DFT results

Calculations on F₆GaH₆InN₂ (Cm, monoclinic) (+1% isotropic strain within the (001) plane) with DFT-PBEsol (remark: doubtful) yield a hole conductivity effective mass (directional harmonic mean) of 4.440 m_e. Calculations on CuFeO₄Sr₂ (C2/m, monoclinic) (at 4.5 GPa) with DFT-HSE06 yield a net spin moment of 0.00 μ_B/atom. With MACE-MPA-0+D3(BJ) (machine-learned potential), we obtain for C₄H₈I₄Sn (P4̄2₁c, tetragonal) (+0.5% isotropic strain within the (110) plane) (remark: doubtful: it relaxed to a cell whose proportions differ from the given one's by over 8%) an energy difference ΔE with respect to the unstrained lattice of 0.056 meV atom⁻¹ and an average in-plane stress (tensile positive) of 0.089 GPa. With DFT-r2SCAN, we obtain for InGa4P3Bi2 (R3m) (on the lattice of InGa4As3Bi2) a calculated bandgap energy of 0.00 eV. With MACE-MPA-0 (machine-learned potential), we obtain for Cu₂InSm₂ (Cmmm, orthorhombic) a Hill shear modulus of 26.22 GPa, an E_VRH of 68.55 GPa, a Poisson's ratio (Voigt–Reuss–Hill average) of 0.307, a polycrystalline P-wave velocity of 3.440 km/s, a transverse elastic wave velocity in the polycrystal of 1.816 km/s and a Debye temperature from elastic wave velocities of 213.6 K. Calculations on Al₄Co₃Ni (P4/mmm, tetragonal) with PET-OMat-S (machine-learned potential) yield a bulk elastic modulus of 170 GPa. With rev-vdW-DF2, we obtain for HfTi2Te6 (P-31c) a heat of formation of -0.75 eV atom⁻¹. Calculations on AsIn₂N (P3m1, trigonal) with HLE17 yield a D(E) averaged from about 0.2 eV below to about 0.2 eV above EF of 0.256 states/eV per atom. Calculations on PdPtFe6 (P-6m2) with rev-vdW-DF2 yield a D(E) averaged from about 0.2 eV below to about 0.2 eV above EF of 1.341 states/eV per atom, a spin polarisation in the vicinity of the Fermi level of -77.23 % and a highest spin magnetic moment among all atomic sites of 2.719 μ_B. With B3LYP, we obtain for Cu2CdGeTe4 (I-42m) (+2.4% biaxial strain in the (001) plane) a calculated bandgap energy of 0.82 eV. Calculations on Pt2ZnSn4 (R-3m) with DFT-PBEsol yield an average volume per atom of 21.5 Å³/atom. With MACE-MPA-0 (machine-learned potential), we obtain for Ag₂MnSb₂Se₆ (C2/c, monoclinic) an average volume per atom of 24.9 Å³/atom.